With r2SCAN+rVV10, we obtain for SbP5O15 in P21/m an E$_{exf}$ of 34.3 meV Å⁻², an exfoliation energy E$_{exf}$ of 59 meV atom⁻¹ and an exfoliation energy of the unrelaxed monolayer of 42.2 meV Å⁻². Calculations on the (100) surface of AuMgCa$_{4}$ in F$\bar{4}$3m, No. 216 (terminated by 4 Ca over Ca and, on the other side, terminated by Ca over 2 Ca) with r²SCAN yield an average surface energy of 0.66 J/m² and a mean tensile surface stress averaged over in-plane directions of 0.5 N/m. With HSE, we obtain for the aluminum–vacancy complex (AlZn–VZn) in ZnGaInO$_{4}$ in P2/m, No. 10 (an ordered alloy) a pairing energy (positive = bound) for E$_{F}$ at midgap of 0.92 eV and a pairing energy (positive = bound) for E$_{F}$ at the CBM of 0.92 eV. Calculations on cobalt on the vanadium site (Co$_\text{V}$) in α-V$_{2}$O$_{5}$ (in the growth that favours it most) with r2SCAN+rVV10 with HSE06 band edges (remark: further charges may be stable) yield a formation energy in the +4 charge state with the Fermi level at the valence band maximum of -2.52 eV, a formation energy in the +3 charge state with the Fermi level at the valence band maximum of -1.86 eV, a formation energy in the +2 charge state with the Fermi level at the valence band maximum of -0.53 eV, a formation energy in the +1 charge state with the Fermi level at the valence band maximum of 1.34 eV, a formation energy in the 0 charge state with the Fermi level at the valence band maximum of 2.79 eV and a formation energy in the -1 charge state with the Fermi level at the valence band maximum of 4.87 eV.